At the r2SCAN+U level, VSiO<sub>3</sub> (space group #15) shows a shear elastic modulus of 79 GPa and an elastic modulus of 202 GPa.